[HSE06] monoclinic Hf3TiV2Ta4C10 (space group No. 6): density of states within about 0.4 eV of the Fermi energy = 0.236 states/eV per atom, enthalpy of mixing ΔH_mix from the R3m end members Ti2VTa2C5 and Hf2VTa2C5 = 5.746 meV atom⁻¹
[r²SCAN] AgCoCl3, neutral Cl vacancy (site 1 of 3) in a sheet, 20-atom cell (remark: not the ground state): total magnetization of the cell = 11 μ_B, max. atomic spin moment m_s = 2.552 μ_B
[HSEsol] Ti2VC (space group P63/mmc), (11-20) surface, 5.9 Å film: theoretical energy gap = 0.0 eV
[r2SCAN+D3(BJ)] Hf3PtS8, neutral S monovacancy (site 2 of 4) in a sheet, 36-atom cell: ionization energy = 6.0 eV